{"compound": "WPtCu", "space_group": "P4/nmm", "system": "(100)-oriented surface, 6.9 Å thin film", "method": "DFT-HSE06", "density of states within about 0.2 eV of the Fermi energy [states/eV per atom]": 0.458}
{"compound": "ZrMoSi", "space_group": "Pnma", "system": "(100)-oriented surface, 13.9 Å thin film", "method": "DFT-HSE06", "density of states within about 0.2 eV of the Fermi energy [states/eV per atom]": 0.409}